* CaO6SrTi2 (Fm-3m, no. 225): r2SCAN0 (remark: doubtful: it includes the strain energy of another functional's geometry) enthalpy of mixing ΔH_mix from the Pm-3m end members SrTiO3 and CaTiO3 2.661 meV per atom